Computed values

Formula  Space group  Case  Theory  Remark  Result
Pd₃Cu₃Ga₂  P-4m2, #115  (102) surface plane  r2SCAN meta-GGA  -  γ_surf 1.50 J/m²
Fe₃₁Pd₃₂P  I4/mmm, #139  -  r2SCAN meta-GGA  -  largest atomic magnetic moment 3.32 Bohr magnetons; Js 1.45 T; modulus of the electron spin polarization P(EF) 54 %; energy of the lowest non-ferromagnetic order relative to the ferromagnetic state 25 meV per magnetic atom
BiAlSe₃  Ama2, #40  -  HSE06+D3  -  calculated smallest direct band-gap energy Eg,dir 2.28 eV; bandgap calculated with spin–orbit coupling (SOC) 1.58 eV; mass density 5.72 g/cm³; decomposition energy (negative if stable) 61 meV/atom
Ge5Si11  P1  interstitial Li  r2SCAN meta-GGA  may include the filling of a band  interstitial lithium binding energy -0.39 eV; insertion voltage for a single Li atom -0.39 V